orthorhombic C5H10CdN4O4S2 [P2_12_12_1, #19] / DSH / theoretical Eg^dir 6.958 eV
Te [R-3], at 1.5 GPa / HSE06+D3 / theoretical Eg^dir 1.023 eV / directionally averaged hole effective mass (harmonic mean) 0.173 m_e [measured: Te (P3121) at ambient pressure: band gap = 0.32 eV (298 K), hole mass = 0.19 m_e (density-of-states)]
Cs2NaNF6 [Fm-3m], at 6 GPa / HSE / theoretical Eg^dir 4.374 eV / directionally averaged hole effective mass (harmonic mean) 6.216 m_e
tetragonal Mg3BN3 [P4/mmm, #123] / evGW@r2SCAN / theoretical Eg^dir 2.330 eV
tetragonal Ag2CdSnTe4 [I-42m, #121], -1% uniaxial strain along [001] / HSE / theoretical Eg^dir 0.572 eV / median photon energy of the optical transitions 3.732 eV
orthorhombic SO2 [Aea2, #41] / r²SCAN / theoretical Eg^dir 3.616 eV
zincblende ZnS [F-43m, #216] / GW (G0W0 from HSE06) / theoretical Eg^dir 3.817 eV [measured: band gap = 3.7 eV (zincblende, 300 K)]
trigonal InGa3P4 [P3m1, #156] / HSE / theoretical Eg^dir 1.758 eV
rhombohedral Ga6BAs7 [R3m, #160], on the lattice of Al6BAs7 / HSE / theoretical Eg^dir 0.639 eV
trigonal HfTi2S4Se2 [P-3m1, #164], on the lattice of HfZr2S4Se2 / r²SCAN / theoretical Eg^dir 0.547 eV
rhombohedral CaTiCl6 [R-3, #148] / LC-ωPBE / theoretical Eg^dir 8.552 eV / median photon energy of the optical transitions 14.81 eV
monoclinic C6H4BBrO2 [C2/c, #15], -2.25% biaxial strain in the (001) plane / HSE06+D3 / theoretical Eg^dir 4.848 eV
orthorhombic SbNbO4 [Cmc2_1, #36] / B3LYP / theoretical Eg^dir 3.873 eV [measured: SbNbO4 (Pna21): band gap = 3.12 eV (powder)]
monoclinic C6N6O3 [P2_1, #4] / HSE06+D3(BJ) / theoretical Eg^dir 3.800 eV
monoclinic La2Si2O7 [C2/m, #12] / HSE / theoretical Eg^dir 6.402 eV
monoclinic Hg3HfSe2Br6 [P2_1/c, #14], +1.12% shear strain between [100] and [010] / HSE / theoretical Eg^dir 3.079 eV / E_strained − E_unstrained 0.066 meV/atom / σ_shear 0.118 GPa
monoclinic In2Al6AsPSb6 [Cm, #8], -4.5% biaxial strain in the (001) plane / SOGGA11-X / theoretical Eg^dir 1.965 eV
tetragonal MgScAlTe4 [I-4, #82], +1% uniaxial strain along [110] / HSE / theoretical Eg^dir 2.511 eV / E_strained − E_unstrained 0.375 meV/atom / axial stress under uniaxial loading (tensile positive) 0.351 GPa
trigonal CdS [P3_121, #152] / HSE / theoretical Eg^dir 2.075 eV [measured: CdS (P63mc): band gap = 2.42 eV (bulk)]
tetragonal LaYSc2O6 [P4/mmm, #123] / ωB97X / theoretical Eg^dir 8.959 eV
trigonal AuAgCl6 [P312, #149], +0.75% biaxial strain in the (0001) plane / r²SCAN / theoretical Eg^dir 0.333 eV
tetragonal Rb2GeBr2I2 [I4/mmm, #139], +2% biaxial strain in the (001) plane / r²SCAN / theoretical Eg^dir 1.484 eV
triclinic KPH [P1, #1], -1.5% uniaxial strain along [100] / HSE / theoretical Eg^dir 2.799 eV
Rb4ZrTiSb4 [I222] / GGA-PBEsol / theoretical Eg^dir 0.311 eV
monoclinic Na2Al2As3 [P2_1/c, #14], +2.4% biaxial strain in the (010) plane / vdW-DF2 / theoretical Eg^dir 1.289 eV
triclinic Ru2As2TeSe [P-1, #2], at 2 GPa / r2SCAN0 / theoretical Eg^dir 2.657 eV
tetragonal Al2PSb [I-42d, #122], -2.4% uniaxial strain along [100] / DFT-LDA / theoretical Eg^dir 1.182 eV
trigonal HfZr2S6 [P-31m, #162] / LAK / theoretical Eg^dir 2.059 eV
tetragonal CuGa2PS2 [I-4m2, #119], +1.5% uniaxial strain along [001] / r²SCAN / theoretical Eg^dir 0.803 eV
orthorhombic C5BCl2MnO5 [Fdd2, #43] / HSE06+D3 / theoretical Eg^dir 5.107 eV
monoclinic Sr2AuAsO6 [C2/m, #12], -0.75% biaxial strain in the (010) plane / r²SCAN / theoretical Eg^dir 1.940 eV
triclinic Zn5HgS6 [P1, #1] / HSE / theoretical Eg^dir 2.449 eV / median photon energy of the optical transitions 6.231 eV